Simulation summary

CdBrF (Imma); r2SCAN meta-GGA; density 5.06 g/cm³; energy above competing phases 54 meV/atom; cohesive energy 2.82 eV/atom
Ti₂Co₃AlSn (R3m); DFT (PBE); density 6.89 g/cm³; energy above competing phases -11 meV/atom; cohesive energy 5.13 eV/atom
K₄Sc₅S₁₀ (C2/m); r2SCAN meta-GGA; density 2.56 g/cm³; cohesive energy 4.76 eV/atom; states at Fermi level 0.25 per eV per atom
Li₂MnVF₆ (R3); r2SCAN+U; density 3.55 g/cm³
Mg₂TcO₄ (Imm2); r2SCAN meta-GGA; density 4.59 g/cm³; energy above competing phases -7 meV/atom; cohesive energy 5.43 eV/atom
potassium chromium disulfide (Fd3̄m); r2SCAN meta-GGA; density 3.20 g/cm³; energy above competing phases 103 meV/atom; cohesive energy 3.72 eV/atom
LaRe₄Al₈ (I4/mmm); r2SCAN meta-GGA; density 8.47 g/cm³; cohesive energy 5.21 eV/atom; states at Fermi level 0.34 per eV per atom
tetragonal YOCl (P4/nmm); DFT (PBE); density 4.51 g/cm³; energy above competing phases 48 meV/atom; cohesive energy 6.00 eV/atom
barium metaniobate (P2₁/c); DFT (PBE); density 5.39 g/cm³; energy above competing phases -42 meV/atom; cohesive energy 6.71 eV/atom; vs observed: BaNb2O6 (phase not stated): density = 5.44 g/cm³
UCoNi (Cmcm); r2SCAN meta-GGA; density 13.90 g/cm³; energy above competing phases 46 meV/atom; cohesive energy 5.10 eV/atom; states at Fermi level 1.23 per eV per atom
KAl2S2I3 (P-1); DFT (PBE); density 2.27 g/cm³; energy above competing phases 21 meV/atom; cohesive energy 3.28 eV/atom
LiLuZnP₂ (P3m1); r2SCAN meta-GGA; density 5.79 g/cm³; energy above competing phases 39 meV/atom; cohesive energy 3.90 eV/atom